Calculated properties

At the PET-OMat-S (machine-learned potential) level, MgMn2S4 (Fd-3m) (ε_[110] = -3%, uniaxial) shows a mean atomic volume of 19.9 Å^3/atom.